Calculated properties

compound	symmetry	case	method	remark	result
reaction Cu(hfac)2* → Cu(CF3C(O)CC(CF3)O)(hfac)* + H* on Al-terminated θ-CuAl2(001) precovered with 15.9 Al per nm²	-	1.83 nm² cell, hfac: hexafluoroacetylacetonate	RPBE//rev-vdW-DF2	only an estimate, as no saddle converged; it binds differently on the clean surface	transition-state energy relative to that on the clean surface, both referenced to the gas phase 1.00 eV
CdI2-type hafnium disulfide	-	hafnium-site scandium, μi = μi(pure element) for every species	DFT-HSE06	a hybrid suits this metal reservoir poorly; not checked against measurements	defect formation energy at mid-gap 0.05 eV; defect charge state q (EF at midgap) -1 e; charge-state -1 formation energy (EF at the VB maximum) 0.97 eV
monoclinic ZrO2 (P21/c)	-	fully relaxed cell	DFT-HSE06	-	calculated VBM–CBM gap 5.3 eV
gas-phase dissociation Ta(NtBu)(NMe2) → Ta(NtBu) + NMe2	-	-	B2GP-PLYP-D3(BJ)//ωB97X-D3(BJ)	not checked against measurements	energy required to break the bond at T = 0 K 3.85 eV
hydrogenated amorphous silicon nitride (SiN:H) with 20% H (modelled as Si44N62H26)	-	reaction Si-N + H2O → Si-OH + H-N of one molecule with one Si-N bond, at one 1.71 Å bond picked as typical, with the attacked Si bonded to 4 N, and the leaving N to 3 Si at angles of 111° and 131° to the bond	r2SCAN+rVV10	the glass is a bond-switching model	calculated gamma-point energy gap of the simulation cell before exposure to the molecule 4.20 eV; calculated Eg(Γ) of the cell in the reactant complex 4.18 eV
one I-for-Si substitution 0.4 Å deep in NbSi2(10-12) with Si termination	-	optimized geometry has I off its nominal site	rev-vdW-DF2	-	Δz of I from the topmost clean-surface atoms (positive outward) 0.45 Å; Δr(I) relative to the lattice site 0.94 Å; minimum I–Nb interatomic distance 2.88 Å; minimum I–Si interatomic distance 3.29 Å; net Bader charge of I -0.42 e; max. host atom displacement 0.13 Å
amorphous ternary oxide containing indium and gallium in a mole ratio of 1 to 5	-	Ga atom (bonded to 5 O at 1.91 to 2.07 Å), undefected host, quenched structure no. 1	r2SCAN with semicore states	such values missed their lab check; a learned potential made the glass	nuclear quadrupole coupling constant C_Q of ⁷¹Ga 17.7 MHz
(CH3)3CNH2(a) → (CH3)3CNH(a) + H(a) on the Si-terminated (112) face of the tetragonal polymorph of WSi2	-	-	rev-vdW-DF2	-	N-H separation at the saddle point for the dissociating bond 1.53 Å; magnitude of the TS imaginary frequency with the slab atoms held fixed 1093 1/cm; q_ads(TS), net Bader charge -0.64 e; ZPE correction to the forward barrier -0.22 eV
clean Si(001)-(2×1) with a subsurface P atom under the reaction site	-	reaction PH3(g) → PH2* + H* (dissociative adsorption) at the two atoms of one dimer (bare Si and bare Si), lateral cell area of 2.36 nm²	rev-vdW-DF2//r2SCAN+rVV10	r2SCAN+rVV10 missed its lab check on barriers	ETS relative to separated reactants -0.42 eV; reverse activation energy 1.74 eV
gas-phase reaction TeH(CF3) → Te + CHF3	-	-	ωB97M(2)//PBE0-D3(BJ)	not checked against measurements; the products need a change of spin	single-step barrier height in enthalpy at 298 K 205.2 kJ/mol
a single Cu adatom on Co(0001) with Ag in a quarter of its top layer	-	-	RPBE	the same calculation in r2SCAN+rVV10 missed its lab check on metal adatoms; the added element's arrangement is assumed	adatom adsorption energy E_ads (gas-phase atom as zero, negative if bound) -2.795 eV
ZnO (zinc oxide)	P63mc	I2 stacking fault on (0001), 3% out-of-plane compression, with work against the resulting constant stress counted in the energy	PBEsol on r2SCAN geometries	-	change in electron potential energy across the fault in the direction of the cation face -0.205 eV
amorphous ternary oxide containing indium and zinc in a mole ratio of 1 to 3	-	O atom (bonded to 4 Zn; 3.53 Å from the defect) at an O vacancy holding two H (charge +2; as one H on metal and a hydroxyl; the missing O was bonded to 1 In and 3 Zn; nearest metals Zn at 1.9 Å, Zn at 1.9 Å, In at 2.4 Å, Zn at 2.5 Å and Zn at 3.0 Å)	DFT-r2SCAN	not checked against measurements; a learned potential made the glass; without the cell's charged background, about 0.2 eV higher per unit of positive charge; with the core hole its sign may differ	initial-state ΔBE(O 1s) vs. the O mean in the defect-free film -0.10 eV; initial-state chemical shift of the O 1s XPS binding energy from the same atom's defect-free value 0.26 eV
β-Si3N4(0001) with surface group densities of 6.0 nm⁻² (OH) and 6.0 nm⁻² (NH)	-	reaction Mo(CO)6 → Mo(CO)5* + CO, slab cell with a surface area of 1.50 nm²	rev-vdW-DF2//r2SCAN+rVV10	not checked against measurements; the slab has a lower form	ΔE, separated reactants → adsorbed products 0.65 eV; ΔEr for non-interacting reactants going to non-interacting products 0.70 eV; ΔE_des (gaseous product) 0.06 eV
gas-phase ion-pair formation e⁻ + TeMeCl → TeCl⁻ + CH3⁺ + e⁻	-	-	CCSD(T)//ωB97X-D3(BJ)	not checked against measurements	0 K thermochemical threshold energy 9.69 eV
bare (111) face of copper	-	bis(ethylcyclopentadienyl)ruthenium adsorbed on a full inhibitor layer of HCOOH (bound by HCOOH → CHO2* + ½ H2; 6.7 per nm²), slab cell with a surface area of 1.48 nm²	rev-vdW-DF2//r2SCAN+rVV10	not checked against measurements	ΔE_ads for the molecularly adsorbed state (negative = stable) -0.84 eV
zinc-blende gallium arsenide	-	gallium-site tantalum, neutral defect with 2 unpaired electrons	DFT-r2SCAN	-	isotropic on-site force constant of Ta 15.7 eV/Å²
the reaction RhCl(PF3)2(g) + 1/4 CH3OH(g) + 1/8 O2(g) → Rh(s) + 2 PF3(g) + 1/4 CO2(g) + HCl(g)	-	-	optB88-vdW//rev-vdW-DF2	this method missed its lab check, putting depositions too far uphill	reaction energy from total electronic energies -0.48 eV; reaction free energy at 200 °C with each gas at 1 bar -1.90 eV; reaction free energy at 300 °C with each gas at 1 bar -2.16 eV; reaction free energy at 400 °C with each gas at 1 bar -2.41 eV
the gas-phase reaction SiMe3(NMe2) + HF → SiMe3F + HNMe2	-	-	transition-state theory on ωB97M(2)//PBE0-D3(BJ)	not checked against measurements; the barrier from the reactants' complex may be much higher	lg(k′/s⁻¹) at 200 °C and 100 Pa coreactant partial pressure, pseudo-first-order 0.7; lg(k′/s⁻¹) at 300 °C and 100 Pa coreactant partial pressure, pseudo-first-order 0.9; lg(k′/s⁻¹) at 400 °C and 100 Pa coreactant partial pressure, pseudo-first-order 1.1
osbornite (titanium nitride)	-	-	r2SCAN + Boltzmann transport	this method missed its lab check; the mean free path is too short for Boltzmann transport to be reliable	intrinsic (phonon-limited) resistivity ρ at 295 K 16.4 micro-ohm cm; intrinsic (phonon-limited) resistivity ρ at 373 K 22.2 micro-ohm cm; intrinsic (phonon-limited) resistivity ρ at 673 K 42.7 micro-ohm cm
In and La co-doped wurtzite AlN (8.33% and 8.33% of cation sites, respectively)	-	unstressed, disorder represented by a single Al40In4La4N48 quasirandom cell	r2SCAN+rVV10	-	V/N_cation 22.93 Å3; c/a ratio 1.602; mean u parameter 0.3821
gaseous In(C10H18NO2)2Cl (C10H18NO2 has SMILES CCOCCCN=C(C)C=C(C)[O-])	-	from the crystal with space group P21/c, 4 formula units per primitive cell, hypothetical packing copied from the Ga analogue	rev-vdW-DF2	-	dipole moment 3.38 D; d_avg(In–Cl) 2.402 Å; d_avg(In–O) 2.140 Å; d_avg(In–N) 2.208 Å
the aqueous oxidation of the Ge-H bond of GeH(GeH3)(OH)-H (a cluster model of germanium) by peracetic acid	-	3 further explicit waters, etchant at 1 mol/L, one-step oxidation	PBE0-D3(BJ)/SMD//B3LYP-D4	this method missed its lab check; the change with temperature is unreliable; B3LYP-D4 and ωB97M-V disagree, so the saddle may be misplaced; ωB97M-V's barriers for Ge and SiGe are far above those from measured etch rates	log10 of the Eyring rate constant per bond (s⁻¹) at 80 °C and 1 M etchant -2.3
perovskite cell of 4 SrTiO3 units with 3 of its strontium atoms replaced by barium	-	lowest arrangement found, (001) film at 0% biaxial strain, space group Pm	r2SCAN+rVV10	not checked against measurements; for one orientation of the dopants	average length of the bonds to barium 2.818 Å; shortest Ba bond length 2.750 Å; ECoN(Ba) 11.9; max. Ba displacement from ideal site 0.09 Å; average length of the bonds to strontium 2.780 Å; shortest Sr bond length 2.692 Å
bare amorphous InGaZnO4	-	Co atom (bonded to 7 C, and to Ga of the surface) of intact adsorbed CoCp(CO)2, coverage 0.86 per nm²	r2SCAN+rVV10	one small patch, and a learned potential made the glass; a bond of the surface opens	shortest Co–C bond length 1.72 Å; longest Co–C bond 2.09 Å; d(Co–Ga_surf) 2.30 Å; perpendicular height above the outermost heavy atom of the adsorbate-free substrate 0.3 Å
4H-silicon carbide	-	carbon-site oxygen next to a carbon antisite on the silicon site, 4H polytype, charge +2, Cs symmetry, atom: the defect's C, with 3 C as neighbours	DFT-r2SCAN	-	Einstein frequency along the stiffest axis (all other atoms fixed) 839 1/cm; middle principal Einstein frequency of the atom with the rest of the lattice held fixed 835 1/cm; lowest principal Einstein frequency of the atom with the rest of the lattice held fixed 702 1/cm
amorphous Si2N2O	-	one Ar atom, at one cell's bottleneck, in a ring of 5 Si, 4 N and 1 O atoms, centred 2.05 Å from the nearest atom of the undisturbed glass, closest contact Ar to Si 2.43 Å	PBE0-D3(BJ) on r2SCAN+rVV10 geometries	not checked against measurements; a learned potential made the glass	permeation barrier (highest point on the lowest-barrier path through the glass, relative to the free gas) 4.76 eV; energy barrier for diffusion along the easiest path through the glass (highest point minus lowest-energy site) 4.22 eV
gaseous Ta(C5H15N2Si)2(C6F5N)Cl (C5H15N2Si has SMILES CN(C)[N-][Si](C)(C)C, C6F5N has SMILES [N-2]c1c(F)c(F)c(F)c(F)c1F)	-	from the crystal with space group P21/c, 4 formula units per primitive cell	rev-vdW-DF2	-	dipole moment 9.03 D; d_avg(Ta–Cl) 2.379 Å; d_avg(Ta–N) 2.085 Å
[ReO2F2(OH)(H2O)] (solvent: water)	-	dist. oct., spin mult. 1	B3LYP-D4/C-PCM with no outer waters	-	shortest Re–F bond length 1.907 Å; maximum bond length r_max(Re–F) 1.957 Å; shortest bond length from Re to oxo 1.692 Å; longest bond length from Re to oxo 1.698 Å; Re–OH distance 1.876 Å; Re–O distance to the aqua ligand 2.305 Å
Pt2Mo-type VNi2	Immm	-	LAK	not checked against measurements	specific Sharvin conductance, (001) plane 0.572 ×10¹⁵ S/m²; specific Sharvin conductance, (100) plane 1.50 ×10¹⁵ S/m²; specific Sharvin conductance, (010) plane 1.11 ×10¹⁵ S/m²; specific Sharvin conductance, (110) plane 1.35 ×10¹⁵ S/m²; specific Sharvin conductance, (101) plane 1.43 ×10¹⁵ S/m²; specific Sharvin conductance, (011) plane 1.02 ×10¹⁵ S/m²
atomic H adsorbed on fluorinated rutile TiO2(110), with 5.2 terminal F and 5.2 bridging F per nm²	-	areal density of adsorbates: 0.87 nm⁻²	r2SCAN+rVV10	a self-trapped state could be lower; the gap nearly closes, so it's sensitive to the cell and method; the surface is metastable, as it has a lower form	surface deformation energy 2.05 eV; interaction energy (E_int) of the distorted fragments, adsorbate and surface -4.88 eV; nonlocal dispersion component of E_ads -0.01 eV; change in zero-point energy upon adsorption 0.27 eV; ω_max of the adsorbate (harmonic) 2295 1/cm
tetragonal (P42/nmc) HfO2 doped with 6.25 at.% Ti (cation basis)	-	epitaxially strained to the (111) plane of the polar phase at -3% biaxial strain, in its own lowest-energy orientation, single Hf30Ti2O64 SQS	DFT-r2SCAN	the same calculation in r2SCAN+rVV10 missed its lab check; the tetragonal cell is distorted, and is tetragonal only on average	energy relative to the polar o-phase (Pca2_1) film -24.2 meV per formula unit